At the r²SCAN level, monoclinic NaBa7Nd4Zn24 [#8] shows a density of 5.84 g/cm³ and a states at Fermi level of 0.687 per eV per atom.
According to r²SCAN, monoclinic K3BaCu7S6 [#12] has a net moment of 0.0 μB per atom.
At the r²SCAN level, orthorhombic Ba2HgAs2 [#36] shows a density of 6.31 g/cm³ and a cohesive energy of 3.14 eV/atom.
At the r2SCAN+rVV10 level, trigonal Hg6I5Cl [#156] shows a volume of 35 Å³ per atom.
According to r²SCAN, hexagonal LiBaBr3 [#190] has a volume of 28 Å³ per atom.
According to r2SCAN+rVV10, orthorhombic TlLaHf2S6 [#31] has a theoretical least direct gap of 1.16 eV.
According to r²SCAN, monoclinic CaCoN [#14] has a theoretical band gap of 0.0 eV.
According to r2SCAN+rVV10, rhombohedral MgMnS2 [#166] has an energy of formation of -1.4 eV per atom.
According to GGA-PBEsol, tetragonal BaFe2P2 [#139] has a density of 6.02 g/cm³ and a states at Fermi level of 0.50 per eV per atom.
At the HSE06 level, tetragonal NaAuCl2 [#140] shows a theoretical least direct gap of 3.98 eV.
At the r²SCAN level, orthorhombic SrCu2O4 [#69] (NSP calculation) shows a theoretical band gap of 0.8 eV.
According to r²SCAN, bcc Tl has an energy of formation of 0.0 eV per atom.